DFT results

We ran HSE06 on Al on C's site next to a vacancy of C in C (space group Fd-3m) (net spin 0 μB at charge +1 and 1 μB at charge 0) and found that its transition level above valence band (+1/0) is 0.67 eV and its transition level below conduction band (+1/0) is 4.62 eV.
When a Ga atom (neighbours O at 1.82, 1.82, 1.85 and 1.88 Å; nearest metal Zn at 2.95 Å; 2.29 Å from the defect) at interstitial H (charge +1; as a hydroxyl; nearest metals Ga at 2.3 Å, Ga at 2.5 Å, Ga at 2.5 Å, Ga at 2.9 Å and Zn at 3.0 Å) in amorphous In-Ga-Zn oxide (In:Ga:Zn = 2:3:1) is calculated with r2SCAN (remark: such values missed their lab check; a learned potential made the glass; includes a lasting rearrangement of the glass), the quadrupole coupling C_Q of ⁷¹Ga is -19.6 MHz and the field-gradient asymmetry η is 0.41.
When one impact of a neutral 50 eV Ar atom on reconstructed amorphous Al2O3 with F (incident along the normal, aimed at a point 0.1 Å from the highest atom, which is F, on a line that passes 0.07 Å from F 1.3 Å above the top and 0.98 Å from Al at the top, slab at 0 K, depths below the host's highest atom, negative above it) is calculated with r²SCAN molecular dynamics (remark: one trajectory, not a mean; a learned potential made the glass), the gain in potential energy (at 38.6 fs) is 10.56 eV, the gain in potential energy (at 56.5 fs) is 21.00 eV, the gain in potential energy (at 107.3 fs) is 28.34 eV, the gain in potential energy (at 198 fs) is 22.06 eV, the gain in potential energy (at 278.7 fs) is 17.85 eV and the gain in potential energy (at 332.7 fs) is 15.01 eV.
We ran PBEsol on r²SCAN geometries on Bi substituting for Ta in amorphous Ru37Ta37N26 (mean over sites) (remark: not checked against measurements; a learned potential made the glass; only 2 sites gave a value) and found that its substitution energy (against bulk Bi and bulk Ta) is 3.17 eV.
We ran r²SCAN molecular dynamics on the recoil ejection of F from the surface of hydroxylated monoclinic HfO2(001), with 7.6 bridging OH per nm², then modified (OH replaced by F: 0.9 per nm²) (kick along the outward normal to the F atom, which has 2 F-Hf bonds to the surface and lies 0.60 Å below the highest atom, 1.06 nm² cell at 0 K, one trajectory after a recoil of 9.518 eV) (remark: the fragment may still share charge with the slab where its flight was stopped) and found that its greatest force pulling the F back is 2.99 eV/Å, its rise of the F at the greatest force is 0.89 Å, its angle of its flight from the normal (as the F comes clear) is 9 degrees, its kinetic energy of its lateral motion (as the F comes clear) is 0.07 eV, its kinetic energy of the slab (as the F comes clear) is 0.62 eV and its largest displacement in the slab (as the F comes clear) is 0.82 Å.
We ran harmonic transition-state theory on rev-vdW-DF2 on the surface reaction Rh(acac)(CO)(ads) → Rh(CO)(ads) + acac(ads) on Rh(100) (acac: acetylacetonate) (remark: this method missed its lab check on barriers) and found that its log10 of the forward rate constant in s⁻¹ (200 °C) is 4.2, its log10 of the forward rate constant in s⁻¹ (300 °C) is 5.7, its log10 of the forward rate constant in s⁻¹ (400 °C) is 6.7 and its log10 of the backward rate constant in s⁻¹ (300 °C, per site at unit coverages) is 8.6.
We ran r²SCAN+rVV10 on r²SCAN geometries on the recoil ejection of GaCl from the surface of rearranged form of amorphous InGaZnO4 with OH, then modified (added HCl: 1.7 per nm²) (kick along the outward normal to the group GaCl as a whole, which has 3 Ga-O bonds to the surface and whose Ga lies 1.71 Å below the highest atom, 1.16 nm² cell at 0 K) (remark: not checked against measurements; a learned potential made the glass) and found that its frozen-atom removal energy (to take neutral GaCl far away with every atom frozen) is 8.85 eV.
We ran RPBE on rescaled rev-vdW-DF2 geometries on out-diffusion of nitrogen at the stepped (10-15) surface of ruthenium (1.0 N atoms/nm², from its most stable site 2.15 to 4.3 Å deep to that up to 2.15 Å deep) (remark: the same calculation in rev-vdW-DF2 missed its lab check) and found that its overall barrier (without zero-point energy) is 0.99 eV.